Simulation summary

| compound | space group | case | theory | result |
|---|---|---|---|---|
| NaRaIrH6 | F-43m | - | PET-MAD-S 1.6 (machine-learned potential) | bulk elastic modulus 34 GPa |
| WPt5 | R32 | neutral Pt vacancy (next to 10 Pt and 2 W), 24-atom cell | LAK | average DOS within approximately ±0.4 eV of the Fermi level 0.774 states/eV per atom |